Simulation summary

## a-InGaZnO4 at a low density of 5.53 g/cm³, In atom (bonded to 5 O; to 6 O without the defect; 2.74 Å from the defect) at an O vacancy holding one H (charge -1; as H on metal; the missing O was bonded to 4 In; nearest metals In at 1.9 Å, In at 2.0 Å, In at 2.5 Å, In at 2.7 Å and Ga at 3.6 Å)
r2SCAN results
remark: not checked against measurements; a learned potential made the glass; metals trap two of the electrons, and in HSE06 such forms are almost never as stable as charge +1; includes a lasting rearrangement of the glass; without the cell's charged background, about 0.2 eV higher per unit of positive charge; with the core hole its sign may differ
initial-state In 1s binding-energy shift (relative to its element's mean in the defect-free film): -0.20 eV
initial-state In 1s binding-energy shift (relative to the same atom without the defect): -0.12 eV

## the gas-phase dissociative electron attachment e⁻ + YH2 → YH⁻ + H
B2GP-PLYP-D3(BJ)//ωB97X-D3(BJ) results
remark: not checked against measurements; spin-contaminated
thermochemical threshold energy at 0 K: 2.35 eV